Calculated properties

| Formula | Symmetry | System | Method | Result |
|---|---|---|---|---|
| YRhAu2 | P4/mmm | - | HSE06 | formation energy from the elements -0.77 eV per atom |
| Fr2K3Cl5 | C2/m | - | PET-MAD-S 1.6 (machine-learned potential) | bulk modulus K 15 GPa |
| BaRhO6I | P312 | +6.75% shear strain between [11-20] and [0001] | r2SCAN+D3(BJ) | low-frequency dielectric constant 10.5 |
| KSbTe2 | No. 160 | - | r²SCAN | minimum optical phonon frequency ω_min at the Γ point (imaginary modes negative) 61.60 cm⁻¹; isotropic average of the lattice thermal conductivity tensor at 300 K 1.018 W m-1 K-1; 300 K lattice thermal conductivity (LTC) transverse to the c axis 1.152 W m-1 K-1; κL along the c axis at 300 K 0.750 W m-1 K-1; orientation-averaged phonon thermal conductivity at 300 K for isotopically pure material 1.021 W m-1 K-1 |